Calculated properties

[HSE06 hybrid DFT] hexagonal HfCuGa [P6̄m2]: formation energy = -0.43 eV atom⁻¹
[GGA-PBEsol] rhombohedral Sn₄Ge₃Pb₂Si [R3m]: formation energy = 0.20 eV atom⁻¹